Calculated properties

When C-covered Rh(211) surface (atomic C adlayer) (simulation cell of 1.07 nm² in the surface plane) is calculated with r2SCAN+rVV10//rev-vdW-DF2 (remark: the slab's lower magnetic state isn't used), the average formation energy per adsorbate with respect to CH4 and H2 gases, 0.9 adsorbates/nm² is 0.93 eV and the average formation energy per adsorbate with respect to CH4 and H2 gases, 3.7 adsorbates/nm² is 1.19 eV. When the OH adsorbate layer on the Si termination of ZrSi2(021) (axis convention c < a < b) (simulation cell of 0.92 nm² in the surface plane) is calculated with r2SCAN+rVV10//rev-vdW-DF2 (remark: not checked against measurements; the surface itself rearranges; may be far too high, as forms that rebuild the surface were set aside), the average formation energy per adsorbate with respect to H2O and H2 gases, 15.3 adsorbates/nm² is -1.22 eV and the average formation energy per adsorbate with respect to H2O and H2 gases, 19.7 adsorbates/nm² is -1.03 eV. When an adsorbed acac layer on Al/Rh-terminated RhAl(110) (1.77 nm² cell, acac: acetylacetonate) is calculated with r2SCAN+rVV10//rev-vdW-DF2 (remark: not checked against measurements; the surface itself rearranges; at best metastable in rev-vdW-DF2), the adlayer energy of formation normalized per adsorbate, 5.1 adsorbates per nm², reference gases CH4, H2O and H2 is 5.50 eV. When a C5H5 overlayer on Si-terminated NiSi2(111) (simulation cell of 1.54 nm² in the surface plane) is calculated with RPBE//rev-vdW-DF2 (remark: not checked against measurements; lies above a mixture of thinner and denser layers in rev-vdW-DF2), the average formation energy per adsorbate with respect to CH4 and H2 gases, 3.3 adsorbates/nm² is 7.00 eV and the average formation energy per adsorbate with respect to CH4 and H2 gases, 4.6 adsorbates/nm² is 7.45 eV. We ran RPBE//rev-vdW-DF2 on a layer of CN adsorbed on the molybdenum/silicon-terminated (110) face of tetragonal-phase MoSi2 (simulation cell of 1.25 nm² in the surface plane) (remark: not checked against measurements; at best metastable in rev-vdW-DF2; a forced packing, past saturation) and found that its adlayer energy of formation normalized per adsorbate, 16.8 adsorbates per nm², reference gases CH4, NH3 and H2 is 5.02 eV. We ran optB88-vdW//rev-vdW-DF2 on CH3C adlayer on the Si-terminated NbSi2 (10-12) facet (simulation cell of 1.53 nm² in the surface plane) (remark: not checked against measurements; the surface itself rearranges; lies above a mixture of thinner and denser layers in rev-vdW-DF2) and found that its average formation energy per adsorbate with respect to CH4 and H2 gases, 5.2 adsorbates/nm² is 1.74 eV and its average formation energy per adsorbate with respect to CH4 and H2 gases, 9.1 adsorbates/nm² is 2.12 eV. When surface-bound CHC on the (321) facet of molybdenum (simulation cell of 1.11 nm² in the surface plane) is calculated with r2SCAN+rVV10//rev-vdW-DF2, the average formation energy per adsorbate with respect to CH4 and H2 gases, 0.9 adsorbates/nm² is 1.26 eV, the average formation energy per adsorbate with respect to CH4 and H2 gases, 2.7 adsorbates/nm² is 1.11 eV, the average formation energy per adsorbate with respect to CH4 and H2 gases, 3.6 adsorbates/nm² is 1.16 eV, the average formation energy per adsorbate with respect to CH4 and H2 gases, 4.5 adsorbates/nm² is 1.16 eV, the average formation energy per adsorbate with respect to CH4 and H2 gases, 5.4 adsorbates/nm² is 1.20 eV and the average formation energy per adsorbate with respect to CH4 and H2 gases, 7.2 adsorbates/nm² is 1.67 eV. When C/TiN(100) adlayer system with atomic C on the mixed N/Ti termination (simulation cell of 1.07 nm² in the surface plane) is calculated with rev-vdW-DF2 (remark: not checked against measurements), the average formation energy per adsorbate with respect to CH4 and H2 gases, 0.9 adsorbates/nm² is 3.19 eV and the average formation energy per adsorbate with respect to CH4 and H2 gases, 3.7 adsorbates/nm² is 3.26 eV. When acetylacetonate adsorbed on Ru(0001) (1.59 nm² cell, acac: acetylacetonate) is calculated with optB88-vdW//rev-vdW-DF2 (remark: not checked against measurements; a forced packing, past saturation), the adlayer energy of formation normalized per adsorbate, 5.0 adsorbates per nm², reference gases CH4, H2O and H2 is 4.76 eV. We ran rev-vdW-DF2 on N(CH3)2 overlayer on tetragonal WSi2(112) with Si termination (simulation cell of 1.24 nm² in the surface plane) (remark: not checked against measurements; the surface itself rearranges; a forced packing, past saturation) and found that its adlayer energy of formation normalized per adsorbate, 7.2 adsorbates per nm², reference gases CH4, NH3 and H2 is 1.89 eV. When an adlayer of atomic F on Al/Ir-terminated IrAl(110) (1.02 nm² cell) is calculated with RPBE//rev-vdW-DF2 (remark: not checked against measurements; the surface itself rearranges), the integral formation energy per adsorbate at 3.9 nm⁻², referred to gaseous F2 is -3.11 eV, the integral formation energy per adsorbate at 5.9 nm⁻², referred to gaseous F2 is -3.09 eV, the integral formation energy per adsorbate at 7.8 nm⁻², referred to gaseous F2 is -3.08 eV and the integral formation energy per adsorbate at 9.8 nm⁻², referred to gaseous F2 is -3.07 eV. When atomic F adlayer on Si-terminated CoSi2(111) (simulation cell of 1.12 nm² in the surface plane) is calculated with r2SCAN+rVV10//rev-vdW-DF2 (remark: not checked against measurements; the surface itself rearranges; may be far too high, as forms that rebuild the surface were set aside), the integral formation energy per adsorbate at 16.1 nm⁻², referred to gaseous F2 is -3.93 eV and the integral formation energy per adsorbate at 17.0 nm⁻², referred to gaseous F2 is -3.90 eV. We ran optB88-vdW//rev-vdW-DF2 on the CH* adlayer on C49-TiSi2(021) (Si termination, a < c < b) (simulation cell of 1.36 nm² in the surface plane) (remark: not checked against measurements) and found that its average formation energy per adsorbate with respect to CH4 and H2 gases, 0.7 adsorbates/nm² is 0.67 eV, its average formation energy per adsorbate with respect to CH4 and H2 gases, 2.2 adsorbates/nm² is 0.61 eV, its average formation energy per adsorbate with respect to CH4 and H2 gases, 3.7 adsorbates/nm² is 0.61 eV, its average formation energy per adsorbate with respect to CH4 and H2 gases, 4.4 adsorbates/nm² is 0.78 eV, its average formation energy per adsorbate with respect to CH4 and H2 gases, 5.9 adsorbates/nm² is 1.04 eV and its average formation energy per adsorbate with respect to CH4 and H2 gases, 7.4 adsorbates/nm² is 1.23 eV. We ran optB88-vdW//rev-vdW-DF2 on Al(CH3) adlayer on the Al-terminated RuAl (100) facet (simulation cell of 1.07 nm² in the surface plane) (remark: not checked against measurements; lies above a mixture of thinner and denser layers in rev-vdW-DF2) and found that its average formation energy per adsorbate at a coverage of 1.9 nm⁻², relative to bulk Al and gas-phase CH4 and H2 is 0.30 eV, its average formation energy per adsorbate at a coverage of 2.8 nm⁻², relative to bulk Al and gas-phase CH4 and H2 is 0.27 eV, its average formation energy per adsorbate at a coverage of 3.7 nm⁻², relative to bulk Al and gas-phase CH4 and H2 is 0.26 eV and its average formation energy per adsorbate at a coverage of 5.6 nm⁻², relative to bulk Al and gas-phase CH4 and H2 is 0.22 eV. When surface-bound HCOO on the (111) facet of copper (simulation cell of 0.9 nm² in the surface plane) is calculated with optB88-vdW//rev-vdW-DF2, the adlayer energy of formation normalized per adsorbate, 1.1 adsorbates per nm², reference gases H2O, CH4 and H2 is 1.22 eV, the adlayer energy of formation normalized per adsorbate, 2.2 adsorbates per nm², reference gases H2O, CH4 and H2 is 1.19 eV, the adlayer energy of formation normalized per adsorbate, 3.3 adsorbates per nm², reference gases H2O, CH4 and H2 is 1.18 eV, the adlayer energy of formation normalized per adsorbate, 4.4 adsorbates per nm², reference gases H2O, CH4 and H2 is 1.18 eV, the adlayer energy of formation normalized per adsorbate, 5.5 adsorbates per nm², reference gases H2O, CH4 and H2 is 1.20 eV and the adlayer energy of formation normalized per adsorbate, 6.7 adsorbates per nm², reference gases H2O, CH4 and H2 is 1.22 eV. When the (10-12) facet of TaSi2, Si-terminated, with adsorbed Si atoms (simulation cell of 1.53 nm² in the surface plane) is calculated with rev-vdW-DF2 (remark: not checked against measurements; the surface itself rearranges; at best metastable in rev-vdW-DF2), the average formation energy per adsorbate with respect to SiH4 and H2 gases, 15.7 adsorbates/nm² is -0.11 eV. We ran optB88-vdW//rev-vdW-DF2 on the (110) facet of Mo5Si3, Si-terminated, with adsorbed Si atoms (simulation cell of 1.01 nm² in the surface plane) (remark: not checked against measurements) and found that its average formation energy per adsorbate with respect to SiH4 and H2 gases, 1.0 adsorbates/nm² is 0.14 eV, its average formation energy per adsorbate with respect to SiH4 and H2 gases, 4.0 adsorbates/nm² is -0.24 eV, its average formation energy per adsorbate with respect to SiH4 and H2 gases, 6.0 adsorbates/nm² is -0.25 eV, its average formation energy per adsorbate with respect to SiH4 and H2 gases, 8.0 adsorbates/nm² is -0.16 eV, its average formation energy per adsorbate with respect to SiH4 and H2 gases, 11.9 adsorbates/nm² is -0.09 eV and its average formation energy per adsorbate with respect to SiH4 and H2 gases, 13.9 adsorbates/nm² is -0.06 eV. We ran r2SCAN+rVV10//rev-vdW-DF2 on N-covered W(110) surface (atomic N adlayer) (simulation cell of 1.14 nm² in the surface plane) (remark: the surface itself rearranges; a forced packing, past saturation) and found that its integral formation energy per adsorbate at 16.7 nm⁻², referred to gaseous N2 is -1.04 eV. When acetylacetonate adsorbed on Ir(211) (1.09 nm² cell, acac: acetylacetonate) is calculated with optB88-vdW//rev-vdW-DF2 (remark: not checked against measurements; a forced packing, past saturation), the adlayer energy of formation normalized per adsorbate, 4.6 adsorbates per nm², reference gases CH4, H2O and H2 is 4.62 eV. When an adlayer of CH3C on Al-terminated Al3Ti(110) (1.4 nm² cell) is calculated with RPBE//rev-vdW-DF2 (remark: not checked against measurements; the surface itself rearranges), the average formation energy per adsorbate with respect to CH4 and H2 gases, 5.7 adsorbates/nm² is 2.85 eV and the average formation energy per adsorbate with respect to CH4 and H2 gases, 7.1 adsorbates/nm² is 2.99 eV. When surface-bound HCOO on the (111) facet of platinum (simulation cell of 1.29 nm² in the surface plane) is calculated with rev-vdW-DF2 (remark: at best metastable in rev-vdW-DF2; a forced packing, past saturation), the adlayer energy of formation normalized per adsorbate, 10.9 adsorbates per nm², reference gases H2O, CH4 and H2 is 2.67 eV. When an adlayer of CH on Ni/Si-terminated NiSi(010) (axes b < a < c) (1.16 nm² cell) is calculated with rev-vdW-DF2 (remark: not checked against measurements; the surface itself rearranges), the average formation energy per adsorbate with respect to CH4 and H2 gases, 8.7 adsorbates/nm² is 1.40 eV, the average formation energy per adsorbate with respect to CH4 and H2 gases, 10.4 adsorbates/nm² is 1.55 eV and the average formation energy per adsorbate with respect to CH4 and H2 gases, 13.9 adsorbates/nm² is 1.74 eV. We ran optB88-vdW//rev-vdW-DF2 on an adlayer of Al(CH3) on Al-terminated Al3Ta(110) (1.4 nm² cell) (remark: not checked against measurements) and found that its average formation energy per adsorbate at a coverage of 12.2 nm⁻², relative to bulk Al and gas-phase CH4 and H2 is 0.64 eV. We ran rev-vdW-DF2 on an adlayer of CN on Si-terminated TiSi(210) (axes b < c < a) (0.97 nm² cell) (remark: not checked against measurements) and found that its adlayer energy of formation normalized per adsorbate, 9.2 adsorbates per nm², reference gases CH4, NH3 and H2 is 2.70 eV.